Calculations on a gain peak (mostly the antisymmetric deformation of CH3 bonded to Al) in the infrared difference spectrum (after less before, reacting groups only, field normal to the surface, 20 cm-1 line width) of the step Si-H* + AlMe3 → Si-AlMe2* + CH4 on (2×1)-reconstructed Si(100) surface with each dimer atom capped by a single H (in-plane cell area of 1.2 nm²) with r2SCAN+rVV10 (remark: not checked against measurements; this method's intensities are noisy on Si and Ge, and weak ones by twofold or more; the product may have lower forms) yield a per-cell gain in infrared absorption intensity, given as that of one equally tall line of 5.7 km/mol.
Calculations on Al(N(CH3)2)2(Me-amd)* on Al–Ir-terminated IrAl(110) (Me-amd: N,N'-dimethylacetamidinate) with rev-vdW-DF2 yield a smallest bond length between Al of the adsorbate and Ir of the surface of 2.44 Å, a shortest Al-Al bond length at the adsorbate/surface interface of 2.79 Å, a smallest bond length between N of the adsorbate and Al of the surface of 2.02 Å, a longest Al–N bond in the adsorbed species of 1.97 Å, a longest C–N bond in the adsorbed species of 1.48 Å and a d_C–C of the adsorbed species of 1.51 Å.
With PBEsol ΔSCF on r2SCAN+rVV10 geometries, we obtain for a surface Hf atom (bonded to 5 O, and to O of the adsorbate; 2.4 Å below the adsorbate-free surface's top heavy atom) beside reacted HCHO (turned into CH3O2 (with OH from the slab, on Hf)) on OH-terminated amorphous HfO2 (6.7 OH nm⁻²) (at a coverage of 0.84/nm²) (remark: its lab check passed, but had no case like this; one small patch, and a learned potential made the glass; its calibration, in a metal, may not carry over; other products may be lower; less sure for a transition metal in a compound) a Hf 4f7/2 binding energy (referenced to the vacuum level of the adsorbate-free surface, calibrated to one measured line) of 20.53 eV.
With r²SCAN, we obtain for C_O-C_O in monoclinic Ga2O3 (charge -2, on the O site with 3 Ga at 1.84 to 1.94 Å, atom: C with 1 C at 1.58 Å and 3 Ga at 1.91 to 1.96 Å, part of the defect) a C Bader charge q (ground state) of -1.08 e.
With HSE06, we obtain for V_O defect in the interface region of a-Al2O3 on a-SiO2 (6.1 Å into the amorphous SiO2 from interface 1, total charge 0, reaction: among the atoms of Si-Si + H2, a step that breaks H-H and forms Si-H and Si-H) (remark: one path at one site in one model; may include a change elsewhere in the stack; not checked against measurements) an initial-state energy on the reaction path, measured from the bare neutral site and isolated H2 of 0.01 eV and a relative energy of the final state (zero: separated neutral site and H2 gas molecule) of -2.99 eV.
Calculations on CO2 adsorbate on Al3Ti(110), Al-terminated with detailed balance with unit sticking on r2SCAN+rVV10//rev-vdW-DF2 (remark: the same calculation in rev-vdW-DF2 missed its lab check on binding energies) yield a log10(k_des/s⁻¹) at 200 °C of 7.4, a log10(k_des/s⁻¹) at 300 °C of 8.9 and a log10(k_des/s⁻¹) at 400 °C of 10.0.
With PBEsol, we obtain for zirconium-doped Pca2_1 HfO2 (25% of cation sites) with the dopants filling neighbouring cation planes perpendicular to the polar c axis successively (Hf24Zr8O64 simulation cell under stress-free conditions, homogeneous 180° switching through the Pbcm structure with oxygen crossing the metal-atom planes) (remark: the same calculation in r2SCAN+rVV10 missed its lab check; real films switch at far lower fields) an intrinsic switching field from the maximum slope of the energy path, forward of 17.0 MV/cm and an intrinsic coercive field for backward switching, from the steepest slope of the energy path of 17.0 MV/cm.
With RPBE on rescaled r2SCAN geometries, we obtain for interstitial C in Ni3Si in Pm-3m (most stable site, C next to 6 Ni, C taken from diamond) (remark: not checked against measurements) a solution energy without ZPE correction of 1.37 eV.
With rev-vdW-DF2, we obtain for SiBr2Cl adsorbed on Si-terminated ZrSi2(021) (axes c < a < b) (remark: this method missed its lab check) a formation energy referenced to gas-phase HCl, SiH4, HBr and H2 of -3.56 eV.
With ωB97M-V//ωB97X-D3(BJ), we obtain for cleavage of the Ta(SH)2–SH bond in gas-phase Ta(SH)3 (remark: not checked against measurements; a ground state's spin is unsure; the neutral has a lower form) a bond cleavage energy at 0 K of 3.78 eV.
With PBE0-D3(BJ), we obtain for gaseous Te(OH) a permanent electric dipole moment of 1.30 D, a highest occupied molecular orbital (HOMO) energy of -6.22 eV, a calculated HOMO-LUMO energy gap of 2.49 eV, a ZPE of 33.0 kJ mol⁻¹, a S⦵(298 K) of 260 J/(mol K) and a harmonic ν̃ of the most intense IR band of 3871 cm-1.
Calculations on MoOCl4 adsorbed on Pt(111) (clean surface) (1.07 nm² supercell, gas pressure 10 Pa) with transition-state theory on r2SCAN+rVV10 (remark: its electronic state is in doubt) yield a log10(equilibrium coverage) of the molecularly adsorbed species at 250 °C, as a fraction of sites and with reactions neglected of 0.0.